amorphous In-Ga-Zn oxide (In:Ga:Zn = 3:1:1), O atom (bonded to 2 In and 2 Zn; 3.31 Å from the defect) at an O vacancy (charge +2; the missing O was bonded to 3 In and 1 Zn; nearest metals In at 2.5 Å, In at 2.6 Å, Zn at 2.7 Å, In at 2.9 Å and In at 3.4 Å) by LAK on r2SCAN geometries (remark: such values missed their lab check; a learned potential made the glass; the sign means little, as η is near 1) -> C_Q(¹⁷O) 1.99 MHz
OH-terminated α-cristobalite SiO$_{2}$(101) with 4.9 single Si-OH groups per nm², band of the O-H stretch of weakly hydrogen-bonded OH bonded to Si (the higher in wavenumber of 2 such; 2 modes per cell) at the reacting site before the step Zr-O-H* + HfCl4 → Zr-O-HfCl3* + HCl (earlier: ZrCl4 binds at O-H and loses Cl as HCl, then H2O replaces the grafted group's Cl with OH, releasing HCl (three times)), 1.6 nm² cell by rev-vdW-DF2 (remark: not checked against measurements) -> IR intensity per cell with the field normal to the surface 16 km/mol
free-standing ML β-ZrNCl containing one P_Cl point defect by r2SCAN+rVV10 (remark: such values missed their lab check) -> (+2/+1) CTL above the VBM -0.06 eV, (+2/+1) CTL below the CBM 2.25 eV, ε(+2/+1) vs. vacuum -7.00 eV, (+1/0) CTL above the VBM 1.09 eV, (+1/0) CTL below the CBM 1.10 eV, ε(+1/0) vs. vacuum -5.86 eV
Zr–O bond cleavage by HF in the zirconium silicate cluster model ZrF$_{3}$-OSi(OH)$_{3}$ in aqueous solution, 3 further explicit waters, etchant at 1 mol/L, a path on which the metal first binds the new group by LC-ωPBE-D3(BJ)/SMD//B3LYP-D4 (remark: this method missed its lab check; the metal has fewer neighbors than in many solids, so may react far more easily than its film; the metal may hold too few waters; ωB97M-V's barriers on metals are below measured ones; forms with a further bridge, which can be much lower, were left out) -> ΔG‡(25 °C, largest rise from reactants or any earlier minimum) 33.7 kJ mol⁻¹, base-10 logarithm of the per-bond Eyring rate in s⁻¹ at 25 °C and an etchant concentration of 1 mol L⁻¹ 6.9
Hf(NMe2)4 adsorbed on AlN(0001), with three F for every four top Al atoms, coverage 1.00 per nm², intact by HSE06-D3//r2SCAN+rVV10 (remark: not checked against measurements; partly dissociated, with a bond stretched by over 18%; the slab has an unscreened polarization field; a bond of the surface opens) -> adsorption energy, defined as E(adsorbate/surface) − E(surface) − E(free adsorbate) -5.30 eV
Nb2N (P-31m), Be migration by the vacancy mechanism, on Nb's site, paired with a vacancy of Nb by DFT (r2SCAN) (remark: not checked against measurements) -> impurity–vacancy binding energy (positive if attractive) 0.32 eV
hydroxylated hexagonal-phase La$_{2}$O$_{3}$ (0001) (OH coverage = 10.0 nm⁻²), reaction OH* + HCOOH → O2CH* + H2O (surface group's replacement), 1.20 nm² cell by RPBE//r2SCAN+rVV10 (remark: not checked against measurements) -> overall reaction energy at the best site found, separated reactants to separated products -0.57 eV
zinc-blende ZnS (F-43m), Na on Zn's site next to a vacancy of Zn, in its lowest form at each charge by hybrid DFT (HSE06) (remark: the pair may not be bound; not checked against measurements) -> ΔE$_{f}$ (q = -3, E$_{F}$ = E$_{VBM}$) at a hydrostatic volume change ΔV/V$_{0}$ = -1.5% 32 meV, ΔE$_{f}$ (q = -3, E$_{F}$ = E$_{VBM}$) at a hydrostatic volume change ΔV/V$_{0}$ = +1.5% -54 meV, change in defect formation energy at -2% biaxial strain in the (001) plane, most favorable orientation, charge state -3, Fermi level at the VBM -187 meV, change in defect formation energy at +2% biaxial strain in the (001) plane, most favorable orientation, charge state -3, Fermi level at the VBM -382 meV, ΔE$_{form}$ (-1% strain, uniaxial stress ∥ [110], q = -3, E$_{F}$ at VBM, most stable orientation) -130 meV, ΔE$_{form}$ (+1% strain, uniaxial stress ∥ [110], q = -3, E$_{F}$ at VBM, most stable orientation) -102 meV
In_Ni in FM Ni(100) (site depth 3.4 Å) by rev-vdW-DF2 -> h_In above the clean-surface top atomic plane -3.39 Å, off-center displacement of In 0.06 Å, d$_{min}$(In–Ni) 2.53 Å, q$_{Bader}$(In) 0.49 e, Δm of the slab -2.2 μ_B, maximum displacement of the host atoms 0.16 Å
PtSi(011) slab with one Nb atom substituted at the Pt site 4.0 Å below its Si-terminated surface, axes b < a < c by rev-vdW-DF2 (remark: this method missed its lab check on pure metals) -> formation energy of substitutional Nb on the Pt site (referenced to the elemental solids) 0.80 eV
F⁻ attack on a SiF$_{3}$-OSi(OH)$_{3}$ cluster representing SiO$_{2}$ with Si–O bond rupture in aqueous medium, no further explicit waters, etchant at 1 mol/L, associative path by ωB97M-V/SMD//B3LYP-D4 (remark: this method missed its lab check; no saddle was found, so a constrained structure stands in for it; with so few waters the separated reactants lie too high, so the etchant seems too reactive) -> electronic energy ΔE of the second TS (rupture of the Si–O bond) measured from the separated reactants -0.6 kJ mol⁻¹
In-Ga-Zn oxide (amorphous, 1:1:4 metal atomic ratio), Zn atom (bonded to 4 O at 1.88 to 1.99 Å), defect-free, quenched sample 6 by DFT (r2SCAN) (remark: such values missed their lab check; a learned potential made the glass) -> ⁶⁷Zn NMR quadrupolar coupling parameter C_Q -16.6 MHz, η (EFG) 0.13
bare Ir(111), Mo atom (in Cl4Mo; bonded to 4 Cl, and to 2 Ir of the surface) of the adsorbed product of the step MoCl5 → MoCl4* + Cl*, coverage 0.98 per nm² by r2SCAN ΔSCF on r2SCAN+rVV10 geometries (remark: its lab check passed, but had no case like this; its calibration, in a metal, may not carry over; the product may have lower forms; about the mean of a spin-split line; less sure for a transition metal in a compound) -> Mo 3d5/2 binding energy (referenced to the Fermi level, calibrated to one measured line) 228.79 eV
In-Ga-Zn oxide (amorphous, 2:1:3 metal atomic ratio), O atom (bonded to 1 In and 3 Zn; to 4 Zn without the defect; 2.72 Å from the defect) at interstitial H (charge +1; as a hydroxyl; nearest metals Zn at 2.4 Å, Ga at 2.4 Å, In at 2.4 Å, Zn at 2.6 Å and In at 2.7 Å) by LAK on r2SCAN geometries (remark: such values missed their lab check; a learned potential made the glass; includes a lasting rearrangement of the glass) -> C_Q(¹⁷O) -2.76 MHz
amorphous In-Ga-Zn oxide (In:Ga:Zn = 3:1:2), O atom (neighbours Ga at 1.85 Å (which has 4 O), Zn at 1.95 Å (5 O), Zn at 2.08 Å (5 O), Zn at 2.43 Å (4 O); 2.82 Å from the defect) at an O vacancy holding two H (charge 0; as two H on metals; the missing O was bonded to 2 In, 1 Ga and 1 Zn; nearest metals In at 2.0 Å, In at 2.2 Å, Ga at 2.3 Å, Zn at 2.8 Å and Ga at 3.3 Å) by LAK on r2SCAN geometries (remark: such values missed their lab check; a learned potential made the glass; includes a lasting rearrangement of the glass; the sign means little, as η is near 1) -> C_Q(¹⁷O) -3.22 MHz, η (EFG) 0.91
bare GaAs(110), surface As atom (bonded to 3 Ga, and to Ru of the adsorbate; 0.1 Å below the adsorbate-free surface's top heavy atom) beside intact adsorbed RuO4, coverage 0.74 per nm² by r2SCAN ΔSCF on r2SCAN+rVV10 geometries (remark: its lab check passed, but had no case like this; partly dissociated, with a bond stretched by over 18%; a bond of the surface opens) -> arsenic 3d5/2 core-electron binding energy shift (ΔCEBE) from the same level in the substrate 0.48 eV, As 3d5/2 core-level shift excluding final-state screening, relative to the same line of the substrate 0.57 eV, final-state contribution to the As 3d5/2 core-level shift relative to the substrate peak -0.09 eV
amorphous HfO$_{2}$ film on amorphous InGaZnO$_{4}$, O atom (bonded to 2 Ga at 1.86 to 1.91 Å, 1 Zn at 1.93 Å and 1 In at 2.27 Å; 4.5 Å from the defect's centre; 4.8 Å into the amorphous InGaZnO4 from the interface) at an O vacancy with added 2 H (charge +2; 5.1 Å into the amorphous InGaZnO4 from the interface) in a stack by HSE06 ΔSCF (remark: atoms' shifts narrowly missed their lab check; one small model of the interface; includes a wider rearrangement of the stack; the passivant doesn't stay bonded at the defect) -> O 1s chemical shift from the average binding energy in the bulk-like region of the amorphous InGaZnO$_{4}$ in the absence of the defect 0.48 eV
tetragonal GaAlSb$_{2}$ (P-4m2), point defect Hf$_{Al}$, an ordered alloy, in the growth that favours it most, with chemical potentials relative to the elements of -1.19 eV for Hf and -0.26 eV for Al by r2SCAN+rVV10 with HSE06 band edges (remark: not checked against measurements) -> defect formation energy at the valence band maximum (q = +1) 1.76 eV, defect formation energy at the valence band maximum (q = 0) 2.59 eV, defect formation energy at the valence band maximum (q = -2) 5.74 eV, E$_{form}$ (E$_{F}$ at midgap) 2.31 eV
monoclinic HfO$_{2}$ (P2$_{1}$/c), Sc$_{Hf}$-La$_{Hf}$ pair, charge -1, spin 1/2, about C1 symmetry, nucleus: Sc with 7 O at 2.03 to 2.63 Å, part of the defect, 2.04 Å from the atom with the most spin by hybrid DFT (HSE06) (remark: transition-metal guests' couplings missed their lab check; this charge is never the stable one) -> ⁴⁵Sc principal hyperfine coupling constant (smallest in magnitude) -10.6 MHz, intermediate-magnitude principal value of the ⁴⁵Sc hyperfine tensor -13.1 MHz, largest-magnitude principal value of the ⁴⁵Sc hyperfine tensor -13.6 MHz, core contribution to the ⁴⁵Sc Fermi contact term 1.47 MHz
P63mc InN containing 2.0×10²¹ cm⁻³ of Si_In substitutional defects (6.25% of In sites), periodic array of neutral dopants, at the undoped r2SCAN lattice, no spin-orbit coupling by LAK on r2SCAN geometries (remark: not checked against measurements) -> E$_{F}$ relative to the CB edge (undoped host, rigid bands, equal number of added electrons) 2.016 eV, rigid-band density of states at the Fermi level of the undoped host at the same electron concentration 2.9e+21 per eV per cm³
aniline adsorbed on bare α-Al2O3(1-102), coverage 0.82 per nm², intact by HSE06-D3//r2SCAN+rVV10 -> adsorption energy, defined as E(adsorbate/surface) − E(surface) − E(free adsorbate) -2.09 eV
intermediate in the aqueous cleavage of the Si-O bond of Si(OH)3-OAs(OH)2 (a cluster model of arsenic-doped oxide) by H2PO4⁻, 3 further explicit waters, etchant at 1 mol/L, associative path; at this point: adduct by ωB97M-V/SMD//B3LYP-D4 -> Si-O WBO (bond to leaving group) 0.57, IAO charge on the central Si atom 1.84 e, partial charge on the leaving oxygen from intrinsic atomic orbital analysis -0.97 e
conversion of adsorbed HCOOH to adsorbed HCOO plus adsorbed hydrogen on Ru(10-15) covered beforehand by 2.2 TMM per nm², 1.35 nm² cell, tmm: trimethylenemethane by harmonic transition-state theory on optB88-vdW//rev-vdW-DF2 (remark: the same calculation in rev-vdW-DF2 missed its lab check on clean surfaces' barriers; the layer rearranges into a lower form than its reference; an adsorbed state may be short-lived; the layer has a lower arrangement that the search missed; the barrier may be too high, as the path starts above the reactants' lowest state; counts from the reactant's rearranged layer; the top may be too high, as its layer is in a higher form than the reactant's; the search may have missed a lower arrangement of the layer) -> log10 of the rate constant of the forward reaction in s⁻¹ at 200 °C 8.5, log10 of the rate constant of the forward reaction in s⁻¹ at 300 °C 9.5, log10 of the rate constant of the forward reaction in s⁻¹ at 400 °C 10.1
cubic InAl$_{3}$P$_{4}$ (P-43m), point defect Na$_{Al}$, an ordered alloy, with the pure elements as reservoirs by r2SCAN with HSE06 band edges (remark: not checked against measurements) -> E$_{form}$ (E$_{F}$ at midgap) 2.98 eV, q minimizing the formation energy E$_{f}$(q) at E$_{F}$ = E$_{g}$/2 above the VBM -2 e
diamond-cubic Ge, V$_{Ge}$-P$_{Ge}$ pair, at the measured lattice, charge -2, spin 1/2, about Cs symmetry, nucleus: Ge with 4 Ge at 2.45 to 2.46 Å, 4.32 Å from the atom with the most spin, mean of 2 alike by PBEsol on HSE06 geometries (remark: probably depends on the cell's size; sensitive to the k-mesh; the isotropic part lacks core polarization) -> isotropic ⁷³Ge hyperfine constant -3.82 MHz, anisotropic ⁷³Ge hyperfine coupling constant b (A∥ = a + 2b) -0.90 MHz
CH$_{3}$C(O)OOH + SiH$_{2}$(CH$_{3}$)$_{2}$ reaction yielding CH$_{3}$COOH + SiH(OH)(CH$_{3}$)$_{2}$ in water, undissociated molecules at 1 mol/L in pure water, no explicit solvent by r2SCAN-D4/SMD//B3LYP-D4 (remark: checked against only a few measurements) -> ΔG at 25 °C -420.7 kJ mol⁻¹
CuAu-I GaAlAs$_{2}$, vanadium substituting for Al, an ordered alloy, with the pure elements as reservoirs by rev-vdW-DF2 with HSE06 band edges (remark: not checked against measurements) -> E$_{form}$ (E$_{F}$ at midgap) 1.65 eV, q minimizing the formation energy E$_{f}$(q) at E$_{F}$ = E$_{g}$/2 above the VBM 0.00 e
WSe$_{2}$, knocked-on tungsten atom, 2H polytype, bonded to 6 Se, 150-atom cell at 0 K, at r2SCAN+rVV10's lattice, kicked along [-0.32 1 -0.68 -0.47], 16° from pointing at a bonded neighbour, on a line that passes 0.7 Å from the Se atom 2.4 Å ahead, one trajectory after a recoil of 29.7 eV by HSE06 on r2SCAN geometries (remark: not checked against measurements) -> excess energy of the relaxed damaged cell over the undamaged cell 9.14 eV
the reaction TiF4* → TiF3* + F* on Al-terminated γ-TiAl(110) precovered with 17.5 Al per nm², 1.37 nm² cell by RPBE//rev-vdW-DF2 (remark: the saddle has no imaginary mode on a rigid slab) -> intrinsic activation energy of the surface step, from the adsorbed reactant 0.54 eV, transition-state energy relative to the gas-phase reactant 0.05 eV, ΔE$_{TS}$ relative to the clean surface (gas-phase reference for both) 0.54 eV
first transition state in the aqueous cleavage of the Si-O bond of Si(C6H5)(OH)2-OSiH3 (a cluster model of a low-k film or a silane's monolayer) by OH⁻, 3 further explicit waters, etchant at 1 mol/L, associative path; at this point: Si-O forms by ωB97M-V/SMD//B3LYP-D4 -> Si-O WBO (bond to leaving group) 0.64, IAO charge on the central Si atom 1.80 e, partial charge on the leaving oxygen from intrinsic atomic orbital analysis -1.02 e, Si-O Wiberg bond order (forming bond) 0.20
H-terminated Si(100)-(2×1) (one H per dimer atom), etch step H2O2(g) → H2O (near the surface, with no covalent bond to it) + O (on the site's neighbour Si and a further Si), with the surface's Si-Si parted (the first reaction of H2O2 near the Si-Si back bond of (*Si)2(*SiH)SiH; biaxially strained by +2%), 1.23 nm² cell by HSE06-D3(BJ)//r2SCAN+rVV10 with a ωB97M-V cluster correction (remark: r2SCAN+rVV10 missed its lab check on barriers; another bond may react more easily) -> activation energy from the adsorbed state 1.33 eV, transition-state energy relative to the separated reactants 1.06 eV, ΔE‡_rev 6.30 eV, overall reaction barrier, taken as the greatest climb from any state to one after it 1.33 eV
cubic Y$_{2}$O$_{3}$, Ge$_{Y}$-F$_{O}$ pair, charge -2, on the Y site with 6 O at 2.25 to 2.33 Å, atom: Ge with 2 O at 1.96 to 1.99 Å, part of the defect by r2SCAN ΔSCF (remark: such values missed their lab check) -> Ge 2p core-level binding energy shift relative to substitutional Ge on the Y site in charge state +1 -3.74 eV, initial-state contribution to the Ge 2p core-level shift relative to substitutional Ge on the Y site in charge state +1 -3.02 eV, core-hole screening contribution to the Ge 2p binding-energy shift with respect to substitutional Ge_Y with charge +1 -0.72 eV